Computed values

We ran DD-PBE0 on substitutional Cl at the O site in low-density amorphous InGaZnO4 (ρ = 5.24 g/cm³) (remark: a learned potential made the glass; not checked against measurements) and found that its standard deviation across sites of the reaction energy ΔE for V_O (q = 0) + ½Cl2 → filled vacancy (q = +1) at EF = E_CBM is 0.53 eV and its standard deviation across sites of the reaction energy ΔE for V_O (q = +2) + ½Cl2 → filled vacancy (q = +1) at EF = E_CBM is 0.52 eV.